| Compound | Case | Theory | Remark | log₁₀ of the equilibrium fractional surface coverage of the undissociated molecule at 250 °C, reactions excluded |
|---|---|---|---|---|
| clean tungsten (110) surface | Mo(C6H6)2 adsorbed on a full inhibitor layer of acetic acid (bound by AcOH → C2H3O2* + ½ H2; 7.4 per nm²), less one molecule per cell,, surface cell area 1.48 nm², p = 10 Pa | transition-state theory on optB88-vdW//r2SCAN+rVV10 | not checked against measurements; a structure isn't fully relaxed; with estimated vibrations | -8.8 |
| amorphous SiO2 surface with an OH density of 4.1 nm⁻² | RuO4 adsorbed on a full inhibitor layer of CF3COOH (bound by CF3COOH + OH* → C2O2F3* + H2O; 3.4 per nm²), surface cell area 1.45 nm², p = 10 Pa | transition-state theory on rev-vdW-DF2//r2SCAN+rVV10 | not checked against measurements; one patch of a glass that a learned potential made; the slab has a lower form; with estimated vibrations | -9.2 |
| clean copper (111) surface | NH3 adsorbed on a full inhibitor layer of acetic acid (bound by AcOH → C2H3O2* + ½ H2; 6.7 per nm²), surface cell area 1.48 nm², p = 10 Pa | transition-state theory on r2SCAN+rVV10 | this method missed its lab check on layers' densities and losses; includes a rearrangement of the surface | -8.6 |
| amorphous Al2O3 surface with an OH density of 7.2 nm⁻² | H2 adsorbed on a full inhibitor layer of bis(dimethylamino)dimethylsilane (bound by SiMe2(NMe2)2 + H* → SiC4H12N* + C2H7N; 1.8 per nm²), surface cell area 1.11 nm², p = 10 Pa | transition-state theory on rev-vdW-DF2//r2SCAN+rVV10 | r2SCAN+rVV10 missed its lab check on layers' densities and losses; one patch of a glass that a learned potential made; the slab has a lower form | -9.2 |